{"compound": "MgZn2-type ZrTc2", "system": "spin-orbit: if heavy", "method": "DFT-r2SCAN", "logarithmic average phonon frequency ω_log in r2SCAN, including any spin-orbit correction [meV]": 13.9, "clean-limit London penetration depth (r2SCAN, with any spin-orbit correction) [nm]": 74, "superconducting coherence length in the clean limit [nm]": 14, "superconducting gap variation across the Fermi surface (r2SCAN, SOC-corrected where applicable) [%]": 25, "λ⟨ω²⟩ (r2SCAN, with any SOC correction) [meV²]": 320}
{"compound": "LiSc2O3", "space_group": "C2/m", "system": "spin-orbit: if heavy", "method": "DFT-r2SCAN", "logarithmic average phonon frequency ω_log in r2SCAN, including any spin-orbit correction [meV]": 30.5, "clean-limit London penetration depth (r2SCAN, with any spin-orbit correction) [nm]": 64, "clean-limit coherence length (r2SCAN, with any SOC correction) [nm]": 25, "superconducting gap variation across the Fermi surface (r2SCAN, SOC-corrected where applicable) [%]": 33, "λ⟨ω²⟩ (r2SCAN, with any SOC correction) [meV²]": 1022}
{"compound": "AsS2", "space_group": "P-3m1", "system": "spin-orbit: if heavy", "method": "DFT-r2SCAN", "logarithmic average phonon frequency ω_log in r2SCAN, including any spin-orbit correction [meV]": 15.6, "clean-limit London penetration depth (r2SCAN, with any spin-orbit correction) [nm]": 68, "clean-limit coherence length (r2SCAN, with any SOC correction) [nm]": 51, "superconducting gap variation across the Fermi surface (r2SCAN, SOC-corrected where applicable) [%]": 77, "λ⟨ω²⟩ (r2SCAN, with any SOC correction) [meV²]": 302}
{"compound": "rock-salt columbium carbide", "space_group": "Fm-3m", "system": "spin-orbit: if heavy", "method": "DFT-r2SCAN", "logarithmic average phonon frequency ω_log in r2SCAN, including any spin-orbit correction [meV]": 24.8, "clean-limit London penetration depth (r2SCAN, with any spin-orbit correction) [nm]": 36, "clean-limit coherence length (r2SCAN, with any SOC correction) [nm]": 33, "superconducting gap variation across the Fermi surface (r2SCAN, SOC-corrected where applicable) [%]": 28, "λ⟨ω²⟩ (r2SCAN, with any SOC correction) [meV²]": 1353}